## ordered Ba₀.₅Sr₁.₅Zn [P4mm, No. 99], La on the Sr site (13-fold site), 1/12 substitution
MS-B86bl results
density of states within about 0.4 eV of the Fermi energy: 0.895 states/eV per atom

## Sc₁₉NbGe₁₂ [P312, No. 149]
HSE12s results
remark: doubtful: the average over energy may be far from the value at the Fermi level itself, and can even change the other way
density of states within about 0.4 eV of the Fermi energy: 0.476 states/eV per atom

## ZrRhGa [Amm2, No. 38]
DFT-LDA results
density of states within about 0.4 eV of the Fermi energy: 0.744 states/eV per atom

## Hf₂Co₆B [P4/mmm, No. 123], Zr on the Hf site, 1/8 substitution
r2SCAN+rVV10 results
density of states within about 0.4 eV of the Fermi energy: 0.500 states/eV per atom
spin polarization ratio near the Fermi energy: -70.07 %
net spin magnetic moment per cell: 11.84 μB
maximum spin magnetic moment on a single atom: 0.887 μB

## Ti₁₂In₃Sn [Pmmm, No. 47], Zn on the In site (site 1 of 2), 1/6 substitution
DFT (r2SCAN) results
density of states within about 0.4 eV of the Fermi energy: 1.318 states/eV per atom

## CsMnAs [P4/nmm], Sb substituting for Mn, 1 in 8
SOGGA11 results
remark: doubtful: the cell's symmetry or starting geometry may have kept it from a lower structure
density of states within about 0.4 eV of the Fermi energy: 0.444 states/eV per atom
spin polarization ratio near the Fermi energy: -25.49 %
net spin magnetic moment per cell: 5.17 μB

## Nb₂TaV₂Al [C2/m, No. 12]
DFT (PBEsol) results
density of states within about 0.4 eV of the Fermi energy: 1.013 states/eV per atom
ΔH_mix relative to Nb₂V₃Al (R3̄m) and Nb₂Ta₃Al (R3̄m): -3.099 meV per atom

## Nb₂Mn₃Pt [R3̄m, No. 166]
DFT (r2SCAN) results
density of states within about 0.4 eV of the Fermi energy: 0.953 states/eV per atom

## Zr6Al2InN3 [Cmcm]
DFT (r2SCAN) results
density of states within about 0.4 eV of the Fermi energy: 0.374 states/eV per atom
ΔH_mix relative to Zr₂InN (P63/mmc) and Zr₂AlN (P63/mmc): 6.092 meV per atom

## Ag₂IrF₆ [P3̄1m, No. 162], neutral O in an interstitial position, supercell of 27 atoms
TM results
density of states within about 0.4 eV of the Fermi energy: 0.478 states/eV per atom
spin polarization ratio near the Fermi energy: -28.87 %
net spin magnetic moment per cell: 4.196 μB
maximum spin magnetic moment on a single atom: 0.845 μB

## L12 FePd₃, Au on the Pd site, 1/24 substitution
WC results
density of states within about 0.4 eV of the Fermi energy: 1.027 states/eV per atom
spin polarization ratio near the Fermi energy: -53.21 %
maximum spin magnetic moment on a single atom: 3.261 μB

## CeIrIn₅ [P4/mmm, No. 123], Sn on the In site (12-fold site), 1/20 substitution
DFT (PBEsol) results
density of states within about 0.4 eV of the Fermi energy: 1.103 states/eV per atom
spin polarization ratio near the Fermi energy: 37.17 %
net spin magnetic moment per cell: 3.058 μB
maximum spin magnetic moment on a single atom: 0.600 μB

## 2H-tantalum diselenide, Ge on the Ta site, 1/8 substitution
rVV10 results
density of states within about 0.4 eV of the Fermi energy: 0.666 states/eV per atom

## Pt₂PdNi₄ [R3m, No. 160], Al on the Ni site (next to 9 Ni and 3 Pd), x_Al = 6.25%
DFT (r2SCAN) results
density of states within about 0.4 eV of the Fermi energy: 0.810 states/eV per atom
spin polarization ratio near the Fermi energy: -54.72 %
net spin magnetic moment per cell: 14.31 μB
maximum spin magnetic moment on a single atom: 1.062 μB

## CaMgLaAg [P4mm, No. 99], neutral La-site vacancy, supercell of 32 atoms
DFT (r2SCAN) results
density of states within about 0.4 eV of the Fermi energy: 0.797 states/eV per atom

## Pt₇Cu₅ [Pmm2, No. 25], Co on the Pt site (site 5 of 5), x_Co = 14.3%
r2SCAN+rVV10 results
density of states within about 0.4 eV of the Fermi energy: 0.622 states/eV per atom
spin polarization ratio near the Fermi energy: -18.59 %
net spin magnetic moment per cell: 2.629 μB
maximum spin magnetic moment on a single atom: 2.194 μB

## ZrInSb₂ [Amm2, No. 38], neutral Zr-on-Sb antisite defect (5-fold site), supercell of 24 atoms
DFT (PBEsol) results
density of states within about 0.4 eV of the Fermi energy: 0.479 states/eV per atom

## SnSi₃C [C2/m, No. 12]
DFT (r2SCAN) results
density of states within about 0.4 eV of the Fermi energy: 0.199 states/eV per atom

## Y₂Sc₄As₃Te₃ [P1̄, No. 2]
r2SCAN+D3(BJ)-ATM+SOC results
density of states within about 0.4 eV of the Fermi energy: 0.445 states/eV per atom

## dimolybdenum carbide [P3̄1m, No. 162], Co on the Mo site, 1/18 substitution
BEEF-vdW results
density of states within about 0.4 eV of the Fermi energy: 0.673 states/eV per atom

## Nb₂V₃Al [R3̄m, No. 166], neutral Al-on-Nb antisite defect, supercell of 24 atoms
DFT (PBEsol) results
density of states within about 0.4 eV of the Fermi energy: 1.012 states/eV per atom

## Ba₂Ga₃Al₄Si [P4̄m2, No. 115]
DFT (r2SCAN) results
remark: doubtful
density of states within about 0.4 eV of the Fermi energy: 0.203 states/eV per atom

## PbFCl-type EuOCl [P4/nmm]
mBEEF results
density of states within about 0.4 eV of the Fermi energy: 0.932 states/eV per atom
spin polarization ratio near the Fermi energy: 99.84 %
maximum spin magnetic moment on a single atom: 6.155 μB

## orthorhombic MnAl₆, Mo on the Mn site, 1/4 substitution
hybrid DFT (HSE06) results
density of states within about 0.4 eV of the Fermi energy: 0.223 states/eV per atom

## HfZrCGe [P-6m2]
DFT-LDA results
density of states within about 0.4 eV of the Fermi energy: 0.363 states/eV per atom

## Ba₈RhPtAg₂ [P2/m, No. 10]
vdW-DF-C09 results
density of states within about 0.4 eV of the Fermi energy: 0.524 states/eV per atom

## LaRhAgGa₂ [Cmme, No. 67], Li on the Ag site, 1/6 substitution
HSE12 results
density of states within about 0.4 eV of the Fermi energy: 0.397 states/eV per atom

## W₂Ru₃Ir₃ [Pm, No. 6], neutral W-on-Ir antisite defect (site 1 of 3), supercell of 32 atoms
DFT (PBEsol) results
density of states within about 0.4 eV of the Fermi energy: 0.631 states/eV per atom

## Ca₂CoCuN₂ [Pmmm, No. 47], neutral Cu-on-Ca antisite defect, supercell of 24 atoms
DFT (PBEsol) results
density of states within about 0.4 eV of the Fermi energy: 0.621 states/eV per atom
net spin magnetic moment per cell: 0.000 μB
maximum spin magnetic moment on a single atom: 0.892 μB

## ordered Ta₁.₅Nb₀.₅Mo [P4/mmm, No. 123], neutral Nb-on-Ta antisite defect (14-fold site), supercell of 24 atoms
DFT (r2SCAN) results
density of states within about 0.4 eV of the Fermi energy: 0.960 states/eV per atom

## Sc₂AlN [P6₃/mmc, No. 194], Zn on the Al site, 1/8 substitution
hybrid DFT (HSE06) results
density of states within about 0.4 eV of the Fermi energy: 0.419 states/eV per atom

## Ta₂PdSe₆ [C2/m, No. 12], Hf on the Ta site, 1/6 substitution
vdW-DF2 results
density of states within about 0.4 eV of the Fermi energy: 0.224 states/eV per atom